Computed values

r2SCAN ΔSCF on r2SCAN+rVV10 geometries predicts that a C atom (bonded to 2 C and O) of intact adsorbed acetylacetone (enol) on clean AlN(10-10) slab (surface coverage 1.08 nm⁻²) (remark: not checked against measurements; at best metastable, as a reacted form is lower) has a core-level C 1s binding-energy shift (relative to C bonded to O and 2 C in gaseous Hacac, 1.25, 1.43 and 1.50 Å from its heavy neighbours) of -1.88 eV, an initial-state part of the C 1s shift (relative to C bonded to O and 2 C in gaseous Hacac, 1.25, 1.43 and 1.50 Å from its heavy neighbours) of -0.43 eV and a final-state (screening) part of the C 1s shift (relative to C bonded to O and 2 C in gaseous Hacac, 1.25, 1.43 and 1.50 Å from its heavy neighbours) of -1.45 eV.
HSE06 ΔSCF on r2SCAN+rVV10 geometries gives a C atom (in C2HF3O2; bonded to 3 F and C) of reacted CF3COOH (turned into C3H4F3O2 (with CH3 from the slab, on Si)) on silylated SiO2 (α-cristobalite, (101) face) with 2.4 –OSi(CH₃)₃ and 2.4 residual OH per nm² (surface coverage 0.61 nm⁻²) (remark: not checked against measurements; one of several forms of this termination; other products may be lower) a core-level C 1s binding-energy shift (relative to C bonded to 3 F and C in gaseous CF3COOH) of -2.04 eV.